| crystal | space group | case | theory | result | experiment |
|---|---|---|---|---|---|
| Y3Al5Si | P-62m | - | DFT-PBEsol | density 3.90 g/cm³; energy above competing phases 63 meV/atom; states at Fermi level 0.42 per eV per atom | - |
| InSnTe2 | P4/mmm | spin-orbit: if heavy | Eliashberg theory (on r2SCAN's linear response, with PBEsol's spin-orbit correction) | coherence length without defects in r2SCAN, with any correction for spin-orbit coupling 105 nm; spread of the superconducting gap over the Fermi surface in r2SCAN, with any correction for spin-orbit coupling 39 %; product of λ and the phonons' mean square energy in r2SCAN, with any correction for spin-orbit coupling 69 meV² | - |
| MnCu4Sn | F-43m | - | r2SCAN, Reuss's bound at 300 K | Reuss bulk modulus at 300 K by r2SCAN 117.0 GPa | - |
| Zn4Si10O23F2 | P21212 | - | DFT-r2SCAN | shear modulus 27 GPa; Young's modulus 67 GPa | - |
| Cu2SiS3 | Imm2 | - | DFT-r2SCAN | energy of formation -0.54 eV/atom | - |
| MnGe3O8 | Cmmm | temperature: 300 | Boltzmann equation in r2SCAN | mean width of the phonons, as a share of their frequency, at 300 K by the Boltzmann equation in r2SCAN 0.83 %; share of the lattice thermal conductivity that is tunnelling between modes at 300 K by the Boltzmann equation in r2SCAN 1.30 % | - |
| BaInO | P4/mmm | - | DFT-r2SCAN | bulk modulus 56 GPa | - |
| wurtzite LiF | - | - | r2SCAN, of the electrons alone, at long wavelengths | birefringence 0.004; refractive index 1.353 | LiF (Fm-3m): refractive index 1.39 (average index) |
| BiTiTaO6 | Pna21 | - | r2SCANh | net moment 0.00 μB/atom | - |
| Sc6O5N | Pmmm | - | DFT-r2SCAN | volume 11.0 Å³/atom | - |
| Zn2SiS2 | Cm | - | DFT-r2SCAN | bulk modulus 79 GPa | - |
| La5Ge3N | P63/mcm | (11-22) surface | DFT-r2SCAN | surface energy 0.85 J/m2 | - |